Crystal  System  Method  Remark  Thermochemical threshold energy at 0 K [eV]
the gas-phase dissociative ionization e⁻ + AlH(OMe) → AlH + OCH3⁺ (rearranged) + 2 e⁻  -  B2GP-PLYP-D3(BJ)//ωB97X-D3(BJ)  not checked against measurements  10.67
gas-phase dissociative ionization e⁻ + Ga(tBu)2 → Ga(tBu)⁺ + tBu + 2 e⁻  -  B2GP-PLYP-D3(BJ)//ωB97X-D3(BJ)  not checked against measurements  7.80
gas-phase dissociative electron attachment e⁻ + VO(OMe) → V(OMe)⁻ + O  -  CCSD(T)//ωB97X-D3(BJ)  not checked against measurements; some of this molecule's thresholds have a large triples correction  5.89
electron-impact fragmentation of BH3(PH3) gas into the cation BH2(PH3)⁺ and the atomic anion H⁻  -  ωB97M-V//ωB97X-D3(BJ)  not checked against measurements  9.81
gas-phase dissociative electron attachment e⁻ + Cu(nacnac)(PH3) → Cu(PH3)⁻ (as loosely held pieces) + nacnac  nacnac: N,N'-dimethyl-2,4-pentanediiminato  PBE0-D3(BJ)//ωB97X-D3(BJ)  not checked against measurements  3.25
gas-phase dissociative electron attachment e⁻ + MgCpH → MgH⁻ + Cp  -  CCSD(T)//ωB97X-D3(BJ)  not checked against measurements  2.88
electron-impact fragmentation of AuCl3 gas into the cation AuCl2⁺ and the atomic anion Cl⁻  -  PBE0-D3(BJ)//ωB97X-D3(BJ)  not checked against measurements; a ground state's spin is unsure  8.45
the gas-phase dissociative ionization e⁻ + SiH3(NiPr2) → SiH3 + NiPr2⁺ (rearranged) + 2 e⁻  -  CCSD(T)//ωB97X-D3(BJ)  not checked against measurements  8.88
gas-phase ion-pair formation e⁻ + WCp(CO)(NO) → W(CO)(NO)⁺ + Cp⁻ + e⁻  -  ωB97M-V//ωB97X-D3(BJ)  not checked against measurements; the double hybrid and the other functionals disagree; a ground state's spin is unsure; spin-contaminated  10.59
appearance of F⁺ from gaseous SiF3(OCH2CF3) under electron impact (co-products: SiF2(OCH2CF3) + 2 e⁻)  -  ωB97M-V//ωB97X-D3(BJ)  not checked against measurements  24.45
electron-impact fragmentation of SnFBr3 gas into the cation SnBr3⁺ and the atomic anion F⁻  -  PBE0-D3(BJ)//ωB97X-D3(BJ)  not checked against measurements  9.39
ionizing electron collision that splits a free ZrF molecule to give F + Zr⁺ + 2e  -  ωB97M-V//ωB97X-D3(BJ)  not checked against measurements; a ground state's spin is unsure; an atom's spin-orbit lowering may be too small  12.92
La(OH)2⁻ + OH channel of dissociative attachment to La(OH)3 in the gas phase  -  r2SCAN-D4//ωB97X-D3(BJ)  not checked against measurements  4.63
gas-phase dissociative electron attachment e⁻ + Me2NNH2 → CH3N(CH2)NH2⁻ (as loosely held pieces) + H  parent molecule: 1,1-dimethylhydrazine  PBE0-D3(BJ)//ωB97X-D3(BJ)  not checked against measurements  2.88
the gas-phase dissociative ionization e⁻ + GeF3 → GeF2 + F⁺ + 2 e⁻  -  PBE0-D3(BJ)//ωB97X-D3(BJ)  not checked against measurements  20.28
gas-phase dissociative electron attachment e⁻ + PMe2(NEt2) → PMe(NEt2) + CH3⁻  -  PBE0-D3(BJ)//ωB97X-D3(BJ)  not checked against measurements  2.92
gas-phase ion-pair formation e⁻ + InMe2(CF3) → InMe2⁺ + CF3⁻ + e⁻  -  ωB97M-V//ωB97X-D3(BJ)  not checked against measurements  6.88
electron-induced dipolar dissociation of gaseous Rh(CO)(PF3) into Rh(CO)⁺ and PF3⁻  -  PBE0-D3(BJ)//ωB97X-D3(BJ)  not checked against measurements  9.62
gas-phase dissociative ionization e⁻ + Ru(MeCp) → Ru⁺ + MeCp + 2 e⁻  -  PBE0-D3(BJ)//ωB97X-D3(BJ)  not checked against measurements; an atom's spin-orbit lowering may be too small  10.34
the gas-phase dissociative ionization e⁻ + In(NMe2) → In + NMe2⁺ + 2 e⁻  -  CCSD(T)//ωB97X-D3(BJ)  not checked against measurements; a ground state's spin is unsure; the ion is taken intact, though it has a lower isomer  11.47
the gas-phase dissociative ionization e⁻ + SO(OH)2 → S(OH)2⁺ + O + 2 e⁻  parent molecule: sulfurous acid  B2GP-PLYP-D3(BJ)//ωB97X-D3(BJ)  not checked against measurements  13.61
gas-phase dissociative ionization e⁻ + Nb(NtBu)Cl2 → NbCl2 + NtBu⁺ (rearranged) + 2 e⁻  -  B2GP-PLYP-D3(BJ)//ωB97X-D3(BJ)  not checked against measurements  11.75
dissociative electron capture by gaseous MoO2S to give MoO2⁻ and atomic sulfur  -  r2SCAN-D4//ωB97X-D3(BJ)  not checked against measurements  2.42
EI fragmentation Rh(SiH3)(CO)2 + e⁻ → [CO]⁺ + Rh(SiH3)(CO) + 2e⁻ (gas phase)  -  ωB97M-V//ωB97X-D3(BJ)  not checked against measurements  15.66